non-crystalline SiC hydrogenated to 42 at.% H (cell formula Si₄₀C₄₄H₆₀), reaction Si-H + H2S → Si-SH + H2 of one molecule with one Si-H bond, at one 1.49 Å Si–H bond selected for a low product energy, attacked Si coordinated by 1 H and 3 C, leaving H by 1 Si; transition-state theory on r2SCAN+rVV10 (remark: not checked against measurements; the glass is a bond-switching model; no tunnelling or back reaction); log10 of the attempt frequency in s⁻¹ at 900 °C, including the zero-point energy factor: 13.3
SiO₂ glass with six Si atoms per OH group (represented by Si₃₆O₇₅H₆), reaction Si-OH + HBr → Si-Br + H2O of one molecule with one Si-OH bond, one bond selected for low product energy, r = 1.62 Å, CN(attacked Si) = 4 O, CN(leaving O) = 1 H + 1 Si, angle at the leaving atom 118°; transition-state theory on r2SCAN+rVV10 (remark: not checked against measurements; the glass is a bond-switching model; rough, as the saddle's unstable mode wasn't resolved; no tunnelling or back reaction); log10 of the attempt frequency in s⁻¹ at 25 °C, including the zero-point energy factor: 9.7; lg k at 400 °C (rate constant k in s⁻¹, reactant molecule already beside the bond): 0.7; log10 per-bond rate (s⁻¹, equilibrated with 1 bar of gas, 400 °C): -2.5; log10 of the attempt frequency in s⁻¹ at 400 °C, including the zero-point energy factor: 10.5; lg k at 900 °C (rate constant k in s⁻¹, reactant molecule already beside the bond): 5.0; log10 per-bond rate (s⁻¹, equilibrated with 1 bar of gas, 900 °C): 0.4
GeS₂ glass, reaction Ge-S + HCl → Ge-Cl + H-S of one molecule with one Ge-S bond, one typical bond, r = 2.21 Å, θ(Ge–S–Ge) = 98°, nearest neighbors of attacked Ge: 4 S, of leaving S: 2 Ge; transition-state theory on r2SCAN+rVV10 (remark: not checked against measurements; a learned potential made the glass; leaves out any barrier to the bond's final parting; no tunnelling or back reaction); log10 of the attempt frequency in s⁻¹ at 25 °C, including the zero-point energy factor: 13.4; lg k at 400 °C (rate constant k in s⁻¹, reactant molecule already beside the bond): 6.3; log10 per-bond rate (s⁻¹, equilibrated with 1 bar of gas, 400 °C): -2.8; log10 of the attempt frequency in s⁻¹ at 400 °C, including the zero-point energy factor: 13.1; lg k at 900 °C (rate constant k in s⁻¹, reactant molecule already beside the bond): 9.1; log10 per-bond rate (s⁻¹, equilibrated with 1 bar of gas, 900 °C): 1.0